compound  space group  system  theory  remark  result
monoclinic HfO2  P21/c  O monovacancy complexed with a Lu atom occupying a Hf lattice site, charge -1, on the O site with 4 Hf at 2.14 to 2.25 Å, atom: Hf with 6 O at 2.05 to 2.23 Å, 2.2 Å from the defect  r²SCAN  the vacancy's electrons may be shared out unevenly  Bader charge of Hf (ground state) 1.97 e; change in the Bader charge of Hf (from the perfect crystal) -0.69 e
(101) face of α-cristobalite (SiO2) bearing 4.9 single silanols (≡Si–OH) per square nanometre  -  reaction O-H* + SnI4 → O-SnI3* + HI (first ligand exchange), calculated in a cell of 1.63 square nanometers  HSE06-D3(BJ)//r2SCAN+rVV10  -  theoretical gap of the thin slab with its surface states (before the step) 7.75 eV; highest occupied level of the slab (before the step, relative to vacuum) -9.20 eV; lowest unoccupied level of the slab (before the step, relative to vacuum) -1.44 eV; theoretical gap of the thin slab with its surface states (after the step, with any gaseous product gone) 3.77 eV; highest occupied level of the slab (after the step, with any gaseous product gone, relative to vacuum) -7.61 eV; lowest unoccupied level of the slab (after the step, with any gaseous product gone, relative to vacuum) -3.84 eV